pristine W(110), reaction Hf(OiPr)4 → Hf(OiPr)3* + OiPr* (Hf(OiPr)4 = tetraisopropoxohafnium) at a full inhibitor layer of (dimethylamino)trimethylsilane (bound by SiMe3(NMe2) → SiC5H14N* + ½ H2; 2.0 per nm²), 1.48 nm² supercell by r2SCAN+rVV10 (remark: the inhibitors move aside, over an unknown barrier) -> Hf–O distance of the forming or breaking bond in the activated complex 3.07 Å, O–W distance of the forming or breaking bond in the activated complex 2.17 Å
CuAu-type BiNa, after r2SCAN structural relaxation by r2SCAN + spin-orbit coupling + Boltzmann transport with a constant relaxation time (remark: the same calculation in r2SCAN missed its lab check on Hall coefficients for a constant mean free path; without dispersion, so weakly bound layers or chains may lie too far apart; the lattice has imaginary phonons at 295 K in one or more functionals; a component's sign depends on the scattering that is assumed; so anisotropic that a polycrystal's value can lie far from the mean) -> low-field ordinary Hall constant at 295 K for a field applied along the a direction (positive if hole-like) -2.43 ×10⁻¹⁰ m³/C, ordinary Hall resistivity per unit field ρH/B at 295 K for weak B along c (negative for electron-like conduction) -1.20 ×10⁻¹⁰ m³/C, orientationally averaged weak-field ordinary Hall coefficient at 295 K -2.02 ×10⁻¹⁰ m³/C
rutile MgF2 (space group P42/mnm), As on F's site, with the pure elements as reservoirs by rev-vdW-DF2 with HSE06 band edges (remark: an unsure finite-size correction; not checked against measurements) -> defect formation energy E^f for a mid-gap Fermi level 9.75 eV, most stable charge state with the Fermi level at midgap 2 e
Cl-covered Si(001)-2×1, band of the Ge-Si stretch of Si bonded to three Cl and Ge (mixed with the skeletal bend at Si bonded to three Cl and Ge; symmetric Si-Cl stretch of Cl bonded to Si; one mode per cell) at the reacting site after the step SiCl2(g) + Cl* → SiCl3* (at a surface Ge atom next to Ge), 2.4 nm² cell by r2SCAN+rVV10 (remark: the product may have lower forms) -> mean bond distance of the stretching bonds 2.389 Å, Cartesian force constant of the bonded pair projected onto the bond axis 8.5 eV/Å², participation of the named motion in the band 42 %
RuCp2 adsorbed on bare Ta(110), coverage 0.81 per nm², intact by vdW-DF2 (remark: the same calculation in r2SCAN+rVV10 missed its lab check; partly dissociated, with a bond stretched by over 18%) -> adsorption energy E_ads (negative = exothermic) -1.28 eV
gas-phase electron-impact dissociative ionization e + RuCl(OH) → Ru(OH)⁺ + Cl + 2e by PBE0-D3(BJ)//ωB97X-D3(BJ) (remark: not checked against measurements) -> thermochemical reaction threshold ΔE(0 K) 11.87 eV
pristine Ru(0001), inhibitor layer of 3-hexyne (bound by hexyne → C6H9* + ½ H2), 1.57 nm² supercell by optB88-vdW//r2SCAN+rVV10 (remark: r2SCAN+rVV10 missed its lab check on layers' densities and losses) -> differential reaction energy per molecule between coverages of 0 and 0.6 nm⁻² -2.71 eV, differential reaction energy per molecule between coverages of 0.6 and 1.3 nm⁻² -2.66 eV, differential reaction energy per molecule between coverages of 1.3 and 1.9 nm⁻² -2.63 eV, differential reaction energy per molecule between coverages of 1.9 and 2.5 nm⁻² -2.49 eV, differential reaction energy per molecule between coverages of 2.5 and 3.2 nm⁻² -1.09 eV, differential reaction energy per molecule between coverages of 3.2 and 3.8 nm⁻² -0.41 eV
isolated slab of 6 cation layers cleaved from bulk α-Al2O3 (corundum, R-3c) along the (10-10) plane, indices defined for lattice constants 4.8, 4.8, 13.0 Å, nothing adsorbed by r2SCAN+rVV10 (remark: not checked against measurements) -> σ_surf along the 4.75 Å cell vector (tension-positive convention) 1.44 N/m, diagonal component of the surface stress tensor perpendicular to the 4.75 Å lattice vector (tension taken as positive) 1.29 N/m, surface shear stress magnitude along the 4.75 Å cell vector 0.10 N/m
diamond (C), defect pair of the vacancy and hydrogen at an interstitial site, most stable configuration of each charge state by DFT-HSE06 -> (0/-1) charge transition level above the VBM at -1.5% hydrostatic volume change 2.338 eV, (0/-1) charge transition level above the VBM at +1.5% hydrostatic volume change 2.370 eV, thermodynamic transition level 0/-1 above the valence band edge for -2% biaxial strain on (001), in the most stable defect orientation 2.256 eV, thermodynamic transition level 0/-1 above the valence band edge for +2% biaxial strain on (001), in the most stable defect orientation 2.217 eV, defect level E(0/-1) − Ev in the most stable orientation, uniaxially stressed along [110] to -1% strain 2.311 eV, defect level E(0/-1) − Ev in the most stable orientation, uniaxially stressed along [110] to +1% strain 2.303 eV
beta-Si3N4 (0001) surface, 6.0 NH2/nm² + 6.0 NH/nm², reaction N-Hf(C5H5)(NMe2)2* + N2H4 → N-Hf(C5H5)(NMe2)(NHNH2)* + HNMe2 (co-reactant's ligand exchange; following N-H* + HfCp(NMe2)3 → N-Hf(C5H5)(NMe2)2* + HNMe2; the grafted Hf is bonded to one NH of the surface), 1.50 nm² surface cell by ωB97M-V//r2SCAN+rVV10 (remark: r2SCAN+rVV10 missed its lab check on barriers) -> energy barrier measured from the adsorbed state 1.05 eV, ΔE‡ measured from the infinitely separated reactants 0.54 eV, backward barrier from the adsorbed products 0.59 eV, overall kinetic barrier for reaction and desorption (largest cumulative climb between any state and a later one) 1.05 eV
amorphous indium-gallium oxide (1:5 In:Ga), Ga atom (bonded to 4 O; 3.92 Å from the defect) at an O vacancy holding one H (charge -1; as H on metal; the missing O was bonded to 3 Ga; nearest metals Ga at 1.6 Å, In at 1.8 Å, Ga at 2.1 Å, Ga at 3.1 Å and Ga at 3.4 Å) by LAK on r2SCAN geometries (remark: such values missed their lab check; a learned potential made the glass; metals trap two of the electrons, and in HSE06 such forms are almost never as stable as charge +1) -> quadrupole interaction constant C_Q of the ⁷¹Ga nucleus 9.3 MHz
alpha-cristobalite SiO2 (101) surface carrying 4.9 × 10¹⁴ single silanols/cm², band of the rock of CH3 bonded to N (mixed with the bend of OH bonded to Si; umbrella of CH3 bonded to Si; the highest in wavenumber of 4 such; one mode per cell) at the reacting site after the step O-H* + SiMe2(NMe2)2 → O-SiMe2(NMe2)* + HNMe2, cell area 1.6 nm² by r2SCAN+rVV10 (remark: not checked against measurements; the product may have lower forms) -> surface-normal component of the infrared intensity per cell 9.0 km/mol